Simulation summary

trigonal NaInSe2 (space group P-3m1, No. 164) | HSE06 hybrid DFT | computed band gap: 1.92 eV
zinc-blende BeS (space group F-43m), at 4.5 GPa | AFQMC | mean atomic volume: 13.7 Å^3/atom
CuAu-I Ga0.5Al0.5As, -2.25% biaxial strain in the (100) plane | r2SCAN meta-GGA | strain energy: 12.27 meV/atom | average in-plane stress (tensile positive): -3.839 GPa
zinc(II) selenide, +3% uniaxial strain along [001], other dimensions held | r2SCAN meta-GGA | lowest ω_opt(Γ) (< 0 if imaginary): 193.3 cm⁻¹ | ⟨ε∞⟩: 6.457 | orientationally averaged refractive index in the long-wavelength limit: 2.541 [experiment: unstrained ZnSe (F-43m): electronic permittivity 6.1 (300 K); unstrained ZnSe (zincblende, F-43m): refractive index 2.43 (at 1400 nm, 300 K)]
trigonal SnSi5 (space group P3m1, No. 156) | optB88-vdW | mean atomic volume: 22.8 Å^3/atom
triclinic ordered Si0.5Ge0.5O2 (space group P1, No. 1), at 4 GPa | rigid-ion Morse (force field) (remark: without LO-TO splitting) | highest-frequency Γ mode without LO–TO splitting: 1056 cm⁻¹
hcp indium metal | vdW-DF-C09 (remark: without LO-TO splitting) | highest-frequency Γ mode without LO–TO splitting: 120 cm⁻¹
orthorhombic K2Mg3GeP4 (space group C222, No. 21) | HSE06 hybrid DFT | computed band gap: 1.58 eV
tetragonal PdAuAgCu (space group I-4m2, No. 119) | r2SCAN meta-GGA | mean atomic volume: 15.3 Å^3/atom
HfSiO4 (space group P63mc) | r2SCAN meta-GGA | lowest ω_opt(Γ) (< 0 if imaginary): 15.14 cm⁻¹
fluorite-type cobalt disilicide (space group Fm-3m, No. 225), +6.75% shear strain between [110] and [001] | HSE03 | lowest ω_opt(Γ) (< 0 if imaginary): 318.5 cm⁻¹
orthorhombic HfTi2Au2NiAl3 (space group Amm2, No. 38) | MACE-MPA-0 (machine-learned potential) | G_Hill: 43.29 GPa | isotropic Young's modulus in the Voigt–Reuss–Hill (VRH) scheme: 117.3 GPa | Poisson's ratio from the Hill-averaged bulk and shear moduli: 0.355 | longitudinal wave speed cL in a polycrystal: 4.625 km s⁻¹ | polycrystalline transverse sound velocity: 2.193 km s⁻¹ | Debye temperature from elastic constants: 288.2 K
LiZrSe2 (space group P-3m1) | HSE06 hybrid DFT | computed band gap: 0.00 eV
monoclinic Na2Pb2Se3 (space group C2/m, No. 12) | DFT (PBEsol) | average electron effective mass: 0.48 m₀
trigonal RbKNaRhH6 (space group P3m1, No. 156) | rev-vdW-DF2 | mean atomic volume: 16.9 Å^3/atom
RhPtCuAl (space group Pmmm) | HSE06 hybrid DFT | near-Fermi-level density of states (DOS, window half-width ≈ 0.2 eV): 0.236 states/eV per atom | average electron speed at the Fermi level: 5.997 10⁵ m/s | G_Hill: 83.01 GPa | isotropic Young's modulus in the Voigt–Reuss–Hill (VRH) scheme: 219.8 GPa | Poisson's ratio from the Hill-averaged bulk and shear moduli: 0.324 | longitudinal wave speed cL in a polycrystal: 5.131 km s⁻¹
orthorhombic YRuIr (space group Imma, No. 74) | HSE06 hybrid DFT | E_form: -0.62 eV atom⁻¹
orthorhombic gallium(II) oxide (space group Immm, No. 71) | MS-PBEl | mean atomic volume: 13.8 Å^3/atom
trigonal Zr3Se2Te4 (space group P-3m1, No. 164) | HSE03 | computed band gap: 0.00 eV
3R-tantalum(IV) sulfide, -2% uniaxial strain along [0001] | rVV10 | near-Fermi-level density of states (DOS, window half-width ≈ 0.2 eV): 0.825 states/eV per atom | average electron speed at the Fermi level: 2.477 10⁵ m/s | strain energy: 1.493 meV/atom | uniaxial normal stress (compression negative): -1.262 GPa
cubic Cu7AgP4 (space group P-43m, No. 215) | PET-MAD-S 1.6 (machine-learned potential) | mean atomic volume: 14.1 Å^3/atom
NiB (space group Pnma) | TM | computed band gap: 0.00 eV [experiment: NiB (Cmcm): band gap 0 eV (metallic, no gap)]
NiPt5Cu4Ga2 (space group C2/m) | SOGGA | mean atomic volume: 13.1 Å^3/atom
tetragonal Sc2MnAuC (space group P4/mmm, No. 123), at 4 GPa | PBEsol+SOC (remark: not the ground state) | near-Fermi-level density of states (DOS, window half-width ≈ 0.2 eV): 0.714 states/eV per atom | max. atomic spin moment ms: 2.442 μ_B | largest absolute orbital contribution to an atom's magnetic moment: 0.037 μ_B